PtAlO₄ in I4₁md, no. 109, S-on-O substitution (next to 2 Al and 1 Pt), 1 in every 16 substituted by r²SCAN+D3(BJ) -> energy of substitution 3.23 eV
Sr2Zn4In3Ge in C222, Hg substituting for Zn (site 2 of 3), 1 in 12 by HSE06 hybrid DFT -> energy of substitution -0.10 eV
TiV₅Sn₂ in P4̄m2, no. 115, Ta-on-Ti substitution, 1 in every 4 substituted by PET-MAD-S 1.6 (machine-learned potential) -> energy of substitution 0.41 eV
InGa4AlSb6 in P2, Te substituting for Sb (next to 1 Al, 2 Ga and 1 In), 1 in 24 by MS-PBEl (remark: doubtful: it includes the strain energy of another functional's geometry) -> energy of substitution -0.06 eV
ErAuCu₄ in F4̄3m, no. 216, Lu-on-Er substitution, 1 in every 4 substituted by DFT (PBEsol) -> energy of substitution -0.19 eV
ordered Sn₀.₂Si₀.₈C in Cm, no. 8, P-on-C substitution (site 2 of 5), 1 in every 15 substituted by DFT-LDA (remark: doubtful: it includes the strain energy of another functional's geometry) -> energy of substitution 1.39 eV
face-centered cubic iridium, substitutional Ge dopant, 1 in every 27 substituted by DFT (PBEsol) -> energy of substitution 0.52 eV
V₅Se₄ in I4/m, no. 87, Ag-on-vanadium substitution (12-fold site), 1 in every 15 substituted by r2SCAN meta-GGA -> energy of substitution 2.91 eV
reidite (zirconium(IV) silicate), La-on-Zr substitution, 1 in every 4 substituted by r²SCAN+D3(BJ) -> energy of substitution 3.34 eV
Ta3Sn in Pm-3n, Lu substituting for Sn, 1 in 8 by PET-OMAD-S (machine-learned potential) -> energy of substitution 1.86 eV
RbScTe₂ in R3̄m, no. 166, Sb-on-Te substitution, 1 in every 14 substituted by DFT-LDA (remark: doubtful: it includes the strain energy of another functional's geometry) -> energy of substitution 1.73 eV
YRuPdSi₂ in I4̄m2, no. 119, Pb-on-Si substitution, 1 in every 10 substituted by DFT (PBEsol) -> energy of substitution 2.71 eV
MgSc₂SnO₆ in R3, no. 146, Zn-on-Mg substitution, 1 in every 4 substituted by r2SCAN meta-GGA -> energy of substitution 2.93 eV
TiIr₂Al₈ in Immm, no. 71, Ru-on-Ir substitution, 1 in every 6 substituted by HSE06 hybrid DFT -> energy of substitution 0.87 eV
hexagonal GST147 in P3̄m1, no. 164, Pt-on-Ge substitution, 1 in every 4 substituted by DFT-LDA (remark: doubtful: it includes the strain energy of another functional's geometry) -> energy of substitution 0.68 eV
orthorhombic zinc germanium dinitride in Pna2₁, no. 33, vanadium-on-Ge substitution, 1 in every 8 substituted by r2SCAN meta-GGA -> energy of substitution -1.16 eV